{"formula": "amorphous InGaZnO4", "case": "O atom (bonded to 2 In and 1 Ga at 1.88 to 2.22 Å), defect-free, quenched sample 1", "xc": "r2SCAN with semicore states", "remark": "such values missed their lab check; a learned potential made the glass", "C_Q (e²qQ/h) of ¹⁷O [MHz]": 4.20}
{"formula": "amorphous oxide with a metal composition of In:Ga:Zn = 3:1:2", "case": "O atom (bonded to 1 In, 1 Ga and 2 Zn; 2.72 Å from the defect) at an O vacancy holding one H (charge +1; as H on metal; the missing O was bonded to 2 In, 1 Ga and 1 Zn; nearest metals Zn at 2.0 Å, In at 2.1 Å, Ga at 2.3 Å, In at 2.5 Å and Zn at 3.2 Å)", "xc": "LAK on r2SCAN geometries", "remark": "such values missed their lab check; a learned potential made the glass", "C_Q (e²qQ/h) of ¹⁷O [MHz]": 2.98}
{"formula": "amorphous oxide with a metal composition of In:Ga:Zn = 1:3:6", "case": "O atom (bonded to 2 Ga and 2 Zn; to 2 Ga and 1 Zn without the defect; 2.56 Å from the defect) at an O vacancy (charge +2; the missing O was bonded to 2 Ga and 1 Zn; nearest metals Ga at 1.8 Å, Zn at 2.0 Å, Ga at 2.7 Å, Zn at 3.0 Å and Zn at 3.5 Å)", "xc": "LAK on r2SCAN geometries", "remark": "such values missed their lab check; a learned potential made the glass; includes a lasting rearrangement of the glass", "C_Q (e²qQ/h) of ¹⁷O [MHz]": -3.15}
{"formula": "amorphous oxide with a metal composition of In:Ga:Zn = 2:1:2", "case": "O atom (bonded to 2 Ga and 1 Zn at 1.82 to 1.98 Å), defect-free, quenched sample 2", "xc": "HSE06 on r2SCAN geometries", "remark": "such values missed their lab check; a learned potential made the glass", "C_Q (e²qQ/h) of ¹⁷O [MHz]": 4.84}
{"formula": "amorphous oxide with a metal composition of In:Ga:Zn = 4:2:3", "case": "O atom (bonded to 3 In and 1 Zn; 3.67 Å from the defect) at interstitial H (charge +1; as a hydroxyl; nearest metals Ga at 2.4 Å, In at 2.7 Å, Ga at 2.8 Å, In at 2.8 Å and In at 2.8 Å)", "xc": "r2SCAN", "remark": "such values missed their lab check; a learned potential made the glass", "C_Q (e²qQ/h) of ¹⁷O [MHz]": -2.27, "electric field gradient asymmetry parameter": 0.27}
{"formula": "amorphous indium zinc oxide with an atomic In:Zn ratio of 2:1", "case": "O atom (bonded to 3 In and 1 Zn; 3.82 Å from the defect) at an O vacancy holding two H (charge 0; as two H on metals; the missing O was bonded to 2 In and 2 Zn; nearest metals In at 2.1 Å, Zn at 2.2 Å, Zn at 2.3 Å, In at 2.3 Å and Zn at 3.3 Å)", "xc": "LAK on r2SCAN geometries", "remark": "such values missed their lab check; a learned potential made the glass", "C_Q (e²qQ/h) of ¹⁷O [MHz]": 2.90}